TiCr2 (Fd-3m), -1.2% uniaxial strain along [111] | r2SCAN | lattice constant a: 6.799 Å | density: 6.419 g/cm³ | mean distance to the nearest neighbour: 2.527 Å | shortest distance from Cr to its first shell of neighbours: 2.391 Å | longest distance from Cr to its first shell of neighbours: 2.417 Å | mean transverse strain: 0.405 % [observed: unstrained TiCr2 (C15, Fd-3m): a = 6.943 Å]
MgSnO2 (Pmn21), lattice fixed to that of CdSnO2 | PBEsol+D3 | hole mass (harmonic mean over directions): 1.075 m_e
MgSe2 (P63/mmc) | r2SCAN (remark: doubtful: it includes the strain energy of another functional's geometry) | energy of formation: -0.36 eV per atom
U2N2Te (P-3m1) | MACE-MPA-0 (machine-learned potential) | bulk modulus: 116 GPa